DFT results

Task: estimate the HSE06 result for a neutral N interstitial in Al6NAsSb4 [C2] (36-atom cell, from the pure elements) (remark: doubtful: it includes the strain energy of another functional's geometry).
Answer: defect formation energy -0.4 eV